At the r2SCAN+rVV10 level, the cubic Mo$_{3}$Ga(110)/antiferroelectric lead zirconate (100) interface (remark: this method failed a lab check: work of separation) shows a work of interfacial separation of 2.19 J/m2. According to r2SCAN+rVV10, the body-centered cubic tantalum(110)/B3 aluminum antimonide (110) interface (remark: this method failed a lab check: work of separation) has a work of interfacial separation of 2.50 J/m2. At the r2SCAN+rVV10 level, the strontium(001)–Ta-terminated ditantalum nitride (0001) (ε-Fe2N type) interface shows a work of separation (WoS) of 1.95 J/m2, a W$_{ad}$ (capped at 2γ_metal) of 0.84 J/m2, a Young's contact angle of 0 ° and a metal–substrate distance of 2.85 angstrom. According to r2SCAN+rVV10, the orthorhombic Fe$_{3}$Al$_{2}$Si$_{4}$(021)/bct indium(001) interface has a work of interfacial separation of 1.84 J/m2, a d$_{min}$ (film–substrate) of 2.55 angstrom and a ΔΦ (Fe$_{3}$Al$_{2}$Si$_{4}$ relative to In) of 0.50 eV. According to r2SCAN+rVV10, the orthorhombic molybdenum trioxide (100)/tetragonal AgLaOS(103) interface has a work of interfacial separation of 0.56 J/m2, a d$_{min}$ (film–substrate) of 2.25 angstrom and an interface dipole of 1.80 eV. According to r2SCAN+rVV10, the fcc copper(100)/titanium disilicide (010) (Fddd) interface has a work of interfacial separation of 3.24 J/m2, a d$_{min}$ (film–substrate) of 2.30 angstrom and a ΔΦ (Cu relative to TiSi$_{2}$) of 0.30 eV. According to r2SCAN+rVV10, Pm-3m TiRu(111) on P-3m1 Ag2BaS2(0001) (remark: this method failed a lab check: work of separation) has a work of interfacial separation of 2.68 J/m2. At the r2SCAN+rVV10 level, the orthorhombic rhodium(III) sulfide (100)/cubic gallium antimonide (100) interface shows a work of interfacial separation of 1.41 J/m2, a d$_{min}$ (film–substrate) of 2.41 angstrom and an interface dipole of 0.82 eV. According to r2SCAN+rVV10, the orthorhombic Ru$_{5}$Si$_{3}$(010)/tetragonal zinc thiogallate (100) interface (remark: this method failed a lab check: work of separation) has a work of interfacial separation of 1.35 J/m2. At the r2SCAN+rVV10 level, R32 Ni3Se2(10-11) on P21/m ZrTe3(001) shows a work of interfacial separation of 0.54 J/m2, a d$_{min}$ (film–substrate) of 2.61 angstrom and a ΔΦ (Ni$_{3}$Se$_{2}$ relative to ZrTe$_{3}$) of -0.22 eV. According to r2SCAN+rVV10, the orthorhombic HfGeTe$_{4}$(010)/cubic gallium nitride (110) interface has a work of interfacial separation of 0.35 J/m2, a d$_{min}$ (film–substrate) of 2.14 angstrom and an interface dipole of -0.24 eV. At the r2SCAN+rVV10 level, the hexagonal niobium diselenide (0001)/body-centered cubic tungsten(110) interface shows a work of interfacial separation of 2.14 J/m2, a d$_{min}$ (film–substrate) of 2.54 angstrom and a ΔΦ (NbSe$_{2}$ relative to W) of 0.79 eV. According to r2SCAN+rVV10, Fm-3m Pd(111) on P212121 BaGeO3(001) (remark: this method failed a lab check: work of separation) has a work of interfacial separation of 0.98 J/m2. At the r2SCAN+rVV10 level, R-3 Ba2BiSbO6(11-20) on Pa-3 PtAs2(110) shows a work of interfacial separation of 1.04 J/m2, a d$_{min}$ (film–substrate) of 1.79 angstrom and an interface dipole of -0.55 eV. At the r2SCAN+rVV10 level, the cubic beryllium selenide (110)/orthorhombic BaCu$_{2}$S$_{2}$(001) interface shows a work of interfacial separation of 0.73 J/m2, a d$_{min}$ (film–substrate) of 2.06 angstrom and an interface dipole of -0.02 eV. According to r2SCAN+rVV10, the tetragonal diplatinum silicide (100)/trigonal BaMg$_{2}$Bi$_{2}$(10$\bar{1}$1) interface (remark: this method failed a lab check: work of separation) has a work of interfacial separation of 1.45 J/m2. According to r2SCAN+rVV10, the orthorhombic zirconium monosilicide (010)/orthorhombic silver(III) oxide (010) interface (remark: this method failed a lab check: work of separation) has a work of interfacial separation of 8.13 J/m2. According to r2SCAN+rVV10, Pnma CaSnO3(100) on Fm-3m Na2O(110) has a work of interfacial separation of 1.88 J/m2, a d$_{min}$ (film–substrate) of 2.09 angstrom and an interface dipole of 2.49 eV. According to r2SCAN+rVV10, the titanium(0001)–calcium fluoride (111) (fluorite type) interface (remark: this method failed a lab check: a work of adhesion's change between two substrates) has a work of separation (WoS) of 0.84 J/m2, a W$_{ad}$ (capped at 2γ_metal) of 0.84 J/m2 and a Young's contact angle of 131 °. At the r2SCAN+rVV10 level, the orthorhombic germanium selenide (100)/hexagonal silicon nitride (10$\bar{1}$0) interface shows a work of interfacial separation of 1.41 J/m2, a d$_{min}$ (film–substrate) of 1.94 angstrom and an interface dipole of -1.23 eV. According to r2SCAN+rVV10, the oP$_{10}$-CrB$_{4}$(100)/orthorhombic ruthenium diantimonide (010) interface (remark: this method failed a lab check: work of separation) has a work of interfacial separation of 2.61 J/m2. At the r2SCAN+rVV10 level, the titanium aluminide (101)–aluminum fluoride (11$\bar{2}$0) (rhombohedral trifluoride type) interface (remark: this method failed a lab check: a work of adhesion's change between two substrates) shows a work of separation (WoS) of 0.80 J/m2, a W$_{ad}$ (capped at 2γ_metal) of 0.80 J/m2 and a Young's contact angle of 127 °. At the r2SCAN+rVV10 level, Pnma LaLuO3(100) on P-4m2 AlInAs2(112) [zincblende (110)] shows a work of interfacial separation of 1.65 J/m2, a d$_{min}$ (film–substrate) of 1.77 angstrom and an interface dipole of -1.41 eV. According to r2SCAN+rVV10, the gold(001)–gallium oxide (100) (β-gallia structure) interface (remark: this method failed a lab check: a work of adhesion's change between two substrates) has a work of separation (WoS) of 0.68 J/m2, a W$_{ad}$ (capped at 2γ_metal) of 0.68 J/m2 and a Young's contact angle of 121 °.